crystal	symmetry	method	remark	ΔH_mix relative to Zr₂TiGe₂ (P4/mbm) and Nb₂TiGe₂ (P4/mbm) [meV per atom]
ZrNbTiGe₂	Cmmm, #65	WC	doubtful: it includes the strain energy of another functional's geometry	3.050